Computed values

Within HSE06, Sc2TeSe [P-6m2] (+4.5% uniaxial strain along [0001], other dimensions held) is found to have a theoretical E_gap of 0.00 eV.

GeSi2 [I4_1/amd, #141] was studied in r²SCAN, where its theoretical E_gap equals 0.66 eV.

Within HSE06, V2W3C2N3 [P-6m2, #187] is found to have a theoretical E_gap of 0.00 eV.

La5YSc2O12 [P1] was studied in HSE06, where its theoretical E_gap equals 5.67 eV.

KBrI2 [P6_3/mmc, #194] was studied in M08-SO, where its theoretical E_gap equals 4.55 eV.

Within HSE06@PBE, cadmium indium sulfide [I-4, #82] is found to have a theoretical E_gap of 2.41 eV. Experimentally, CdIn2S4 (Fd-3m) has a band gap of 2.28 eV (300 K, indirect, absorption).

Within HSE06, titanium monosulfide [Cmcm, #63] is found to have a theoretical E_gap of 0.00 eV.

Within HISS+SOC, LaNiAl4Ge2 [R-3m, #166] ((0001) plane strained biaxially by +2%) is found to have a theoretical E_gap of 0.00 eV.

Within r²SCAN+rVV10+SOC, Ta2NbRu6Pt3 [C2/m, #12] (at 2 GPa) is found to have a theoretical E_gap of 0.00 eV.

Within HSE06, Sc4RhIn [P4/mmm] (on the lattice of Hf4RhIn) is found to have a theoretical E_gap of 0.00 eV.

Ag2GeSn [P4/mmm, #123] was studied in HSE06, where its theoretical E_gap equals 0.00 eV.

Within LDA, NiSnO2 [P6_3/mmc, #194] (remark: not the ground state) is found to have a theoretical E_gap of 0.00 eV.